First-principles data

With GGA-PBEsol, we obtain for Zr5MoSi4 [P4/m, tetragonal] a formation energy of -0.9 eV per atom.
Calculations on MgZn3S3Te [P3m1] with GGA-PBEsol yield a theoretical band-gap energy of 0.3 eV.
With MACE-MPA-0 (machine-learned potential), we obtain for LiLuNiGe [F-43m, cubic] an atomic volume of 15 Å³ per atom.
With r²SCAN, we obtain for AuNi2In2 [I4mm] an average DOS within approximately ±0.2 eV of the Fermi level of 0.849 states/eV per atom.
With HSE, we obtain for B4NP2As [P3m1, trigonal] (under 2.5 GPa) an atomic volume of 11 Å³ per atom.
With r²SCAN, we obtain for LiSr2AgP2 [P-6m2, hexagonal] a bulk modulus K of 55 GPa.
With rVV10, we obtain for ZrPt4Se8Te2 [P3m1, trigonal] (remark: without LO-TO splitting) a highest Γ-point phonon frequency of 231 1/cm.
Calculations on Pd2AuIn [P4/mmm] with rSCAN (remark: doubtful: it includes the strain energy of another functional's geometry) yield a formation energy of -0.5 eV per atom.
Calculations on Co4NiCu3 [R-3m, rhombohedral] (under 7.5 GPa) with MS1 yield an average DOS within approximately ±0.2 eV of the Fermi level of 0.515 states/eV per atom, an electron spin polarization in an energy window around EF of -43.31 % and a maximum atom-resolved spin moment of 1.863 μB.
With MACE-MPA-0 (machine-learned potential), we obtain for FeCo5Ge2 [I4/mmm, tetragonal] (remark: without LO-TO splitting) a highest Γ-point phonon frequency of 220 1/cm.
Calculations on Sc2CoAl4Ge2 [I4/mmm] (-3.6% biaxial strain in the (100) plane) with HSE yield an atomic volume of 16 Å³ per atom.
With OFR2, we obtain for C10H6S2 [P-1] (at 1.5 GPa) a theoretical band-gap energy of 2.4 eV.